LaNiAl4Ge2 (space group R-3m), (10-10) surface, 5.9 Å film
functional: DFT-LDA
work function: 4.11 eV

LaCoPdSb2 (space group P4/nmm), (110) surface, 4.5 Å film
functional: HSE12s
work function: 4.00 eV